First-principles data

r²SCAN+rVV10 predicts that a free-standing (011) film of 8 cation layers cut from polar orthorhombic (Pca21) ZrO2 (polar axis c, with 3 H2O taken up on each face and 1 × (H⁺ taken off on the positive face and H⁺ added on the negative face) per 38 Å² cell) (remark: not checked against measurements; some molecules are loosely bound and turn easily; sensitive to the arrangement of H; the k-mesh can miss a band edge) has a bulk-based EA of the positively polarized surface of 1.66 eV.
one-shot HSE06 on r²SCAN+rVV10 orbitals and geometries gives a freestanding (101)-oriented tetragonal Hf₀.₅Zr₀.₅O₂ (P42/nmc) thin film with a thickness of 5 cation layers (3.6 × 3.6 × 5.2 Å cell setting, Hf/Zr ordered in alternate layers, 4 excess O bound as peroxide per 45 Å² of each surface) (remark: not checked against measurements; it may have no barrier to the lower form; only metastable; the k-mesh can miss a band edge) an electron affinity Eea of the termination with the higher vacuum energy, using the bulk conduction band edge of 2.63 eV.
one-shot HSE06 on r²SCAN+rVV10 orbitals and geometries predicts that an isolated slab of 6 cation layers cleaved from bulk brookite TiO₂ parallel to (111) (Miller indices referred to a 9.2 × 5.4 × 5.1 Å cell, clean surface) (remark: not checked against measurements; one-shot gaps come out too wide in this compound; the k-mesh can miss a band edge) has a mean of the top- and bottom-surface EAs of 4.00 eV and a calculated bandgap energy (counting any surface states) of 4.30 eV.
one-shot HSE06 on r²SCAN+rVV10 orbitals and geometries gives a slab model of the antipolar orthorhombic Pbca HfO₂ (210) surface (free-standing, 8 cation layers) (3 adsorbed H₂O per face per 73 Å² surface unit cell, indices based on a 10.0 × 5.2 × 5.0 Å unit cell) (remark: not checked against measurements; sensitive to the arrangement of H; the k-mesh can miss a band edge) an electron affinity (EA) based on the bulk conduction band edge, averaged over the top and bottom surfaces of 1.33 eV.
r²SCAN+rVV10 gives an isolated slab of 6 cation layers cleaved from bulk rutile GeO₂ (P42/mnm) along the (101) plane (cell: 2×1, cell area: 46 Å², HF uptake: 2 per face per cell) (remark: not checked against measurements; sensitive to the arrangement of H; the k-mesh can miss a band edge) an electron affinity (EA) based on the bulk conduction band edge, averaged over the top and bottom surfaces of 5.68 eV.